When Rb$_2$O in P$\bar{3}$m1 is calculated with rev-vdW-DF2, the E$_f$ is -1.03 eV per atom. When Rb2O (Fm-3m) is measured, the formation enthalpy is -82.9 kcal/mol, or -1.2 eV/atom (298 K). When K$_2$LuSbSe$_4$ in P2/m is calculated with r2SCAN+rVV10, the E$_f$ is -1.39 eV per atom. When Y$_5$Ir$_2$Bi in I4/mcm is calculated with r²SCAN, the E$_f$ is -0.84 eV per atom. We ran LDA on Be2C in Fm-3m and found that its E$_f$ is -0.30 eV per atom. When it is measured, the formation enthalpy is -28 kcal/mol (298 K). We ran r²SCAN on Rb$_2$LiAlF$_6$ in R$\bar{3}$m and found that its E$_f$ is -3.46 eV per atom. When VAl3B4 in R-3m is calculated with r²SCAN, the E$_f$ is -0.21 eV per atom. We ran r²SCAN on Hf$_4$Sn$_3$B$_4$ in R3m and found that its E$_f$ is -0.69 eV per atom. We ran r²SCAN on Ca$_3$Tl$_8$O$_4$ in P$\bar{3}$m1 and found that its E$_f$ is -1.41 eV per atom.